Within PBEsol on HSE06 geometries, an O dangling bond (backed by one Si) (charge -1; 2.6 Å into the amorphous SiO2 from the interface; nearest its centre are O at 0.0 Å, Si at 1.6 Å and Si at 1.8 Å) in a stack of Si(001)–SiO2 interface model 2 (remark: atoms' shifts narrowly missed their lab check; one small model of the interface) is found to have an initial-state O 1s binding-energy shift caused by the defect (one atom 0.0 Å from the defect's centre) of -2.23 eV, an initial-state Si 2p binding-energy shift caused by the defect (one atom 1.6 Å from the defect's centre) of -1.40 eV, an initial-state Si 2p binding-energy shift caused by the defect (one atom 1.8 Å from the defect's centre) of -1.06 eV, an initial-state O 1s binding-energy shift caused by the defect (one atom 2.3 Å from the defect's centre) of -1.65 eV, an initial-state O 1s binding-energy shift caused by the defect (one atom 2.4 Å from the defect's centre) of -1.29 eV and an initial-state O 1s binding-energy shift caused by the defect (one atom 2.5 Å from the defect's centre) of -1.28 eV.
the gas-phase ion-pair dissociation e⁻ + WO2Cl → WO2⁺ + Cl⁻ + e⁻ was studied in B2GP-PLYP-D3(BJ)//ωB97X-D3(BJ) (remark: not checked against measurements), where its thermochemical threshold energy at 0 K equals 9.97 eV.
The ligand transfer F* + SiCl4 → Cl* + SiFCl3, which hands Cl to a top Hf atom (originally bonded to 6 F) on (100) HfF4 surface (1.52 nm^2 surface supercell) was studied in r2SCAN+rVV10, where its length of the new Cl-Hf bond in the product equals 2.30 Å.
Within HSE06 on r2SCAN+rVV10 geometries, the polar Pca2₁ phase of ZrO2 with 6.25 cat.% Gd and 6.25 cat.% Nb (cell relaxed to zero stress, single Zr28Gd2Nb2O64 SQS, lowest-energy polarization inversion path found with no imposed uniformity, 32 f.u.) (remark: 4f levels left out) is found to have a theoretical band gap (at the transition state) of 4.86 eV.
Within DFT-r2SCAN, H at an interstitial site next to a N dopant on an O site in InGaZnO4 (indium gallium zinc oxide) (space group P2/m, #10) (Ga and Zn ordered in rows, charge 0, Cs symmetry, local vibrational mode: the highest of 3, mainly a stretch of N-H) is found to have a harmonic wavenumber of 3516 cm-1, a harmonic wavenumber (D in place of the defect's H) of 2558 cm-1 and a harmonic wavenumber (¹⁵N in place of ¹⁴N at the defect's N) of 3509 cm-1.
SiH3SiHSiH3* → SiH3SiH* + SiH3* on Si-terminated NbSi2(10-12) was studied in optB88-vdW//rev-vdW-DF2 (remark: the same calculation in rev-vdW-DF2 missed its lab check), where its activation barrier from the adsorbed reactant equals 0.15 eV.
An O atom (of a hydroxyl; neighbours Ga at 2.00 Å (which has 4 O), In at 2.28 Å (5 O), Zn at 2.37 Å (5 O); H at 0.974 Å; 0.97 Å from the defect) at interstitial H (charge +1; as a hydroxyl; nearest metals Ga at 2.4 Å, Zn at 2.8 Å, In at 2.8 Å, In at 3.4 Å and In at 3.5 Å) in amorphous InGaZnO_x (In/Ga/Zn molar ratio 2/3/1) was studied in LAK on r2SCAN geometries (remark: such values missed their lab check; a learned potential made the glass; the sign means little, as η is near 1), where its quadrupole coupling C_Q of ¹⁷O equals -6.17 MHz and its field-gradient asymmetry η equals 0.80.
An Ag dopant on a Ga site in beta-gallium sesquioxide (space group C2/m, #12) (Ga site surrounded by 6 O atoms averaging 2.00 Å away, m_tot(q = -1) = 1 μB, m_tot(q = -2) = 0 μB) was studied in DD-r2SCAN (remark: the host also self-traps holes; such barriers missed their lab check, and real ones can be far lower), where its Marcus capture barrier (hole capture at charge -2) equals 1.41 eV.
Within harmonic transition-state theory on optB88-vdW//rev-vdW-DF2, the reaction Co(CH2CHCH)* → Co* + CH2CHCH* on Si-terminated CoSi2(111) (remark: the same calculation in rev-vdW-DF2 missed its lab check on barriers; the barrier may be too low, as DFT didn't follow the whole path) is found to have a log10 of the forward rate constant in s⁻¹ (200 °C) of 6.2, a log10 of the forward rate constant in s⁻¹ (300 °C) of 7.4, a log10 of the forward rate constant in s⁻¹ (400 °C) of 8.3 and a log10 of the backward rate constant in s⁻¹ (300 °C, per site at unit coverages) of 8.3.
Within HSE06 (partly with r2SCAN force constants) + T-matrix and Boltzmann transport, a vacancy on the Si sublattice of β-trisilicon tetranitride (space group P6_3/m, #176) (defects of charge -4 at 1×10²⁰ cm⁻³, no scattering by free electrons or holes, mean over crystal directions) (remark: the same calculation in r2SCAN missed its lab check on dopants that give free carriers; the defect's scattering is probably a little low; this method makes the pure crystal's conductivity far too high; a lower structure may have been missed; this charge state may not be the stable one) is found to have a lattice thermal conductivity at 200 K of 119 W/(m K), a lattice thermal conductivity at 400 K of 64.9 W/(m K) and a lattice thermal conductivity at 600 K of 47.0 W/(m K).
Within rev-vdW-DF2, Al(Me-amd)(CH3) adsorbed on Ru(10-15) (Me-amd: N,N'-dimethylacetamidinate) (remark: some starts fell apart, so it may be short-lived) is found to have a shortest bond from adsorbate Al to surface Ru of 2.55 Å, a shortest bond from adsorbate C to surface Ru of 2.19 Å, a shortest bond from adsorbate N to surface Ru of 2.10 Å, a Al-C bond length within the adsorbate of 2.35 Å, a Al-N bond length within the adsorbate of 1.98 Å and a longest C-N bond length within the adsorbate of 1.49 Å.
Within ωB97M-V//ωB97X-D3(BJ), the gas-phase reaction Hf(CH3O)(MeCp)2(CH3) + C6H5OH → Hf(OC6H5)(CH3O)(MeCp)2 + CH4 (second reactant: a molecular model of a phenolic hydroxyl; surface modeled: an oxidised carbon mask, or a resist) (remark: not checked against measurements) is found to have an activation enthalpy at 298 K (from separated reactants, singlet path) of 26.6 kJ/mol.